compound  symmetry  system  theory  remark  result
BaFe9Ge2  I41/amd  -  DFT-PBE  -  magnetic moment 1.64 μB/atom
orthorhombic Cs₂LiTe₃  No. 63  -  PET-OMat-S (machine-learned potential)  without LO-TO splitting  top zone-centre optical mode 377 cm⁻¹
VHf2NbO8  Cmm2  -  DFT-PBE  -  largest atomic spin magnetic moment 1.651 μ_B
monoclinic Sn₂SiGe₃  No. 8  +1.5% uniaxial deformation along [010]  DFT-PBEsol  -  D(E) averaged from about 0.4 eV below to about 0.4 eV above EF 0.122 states/eV per atom; elastic strain energy 1.589 meV per atom; applied uniaxial stress (σ > 0 for tension) 1.342 GPa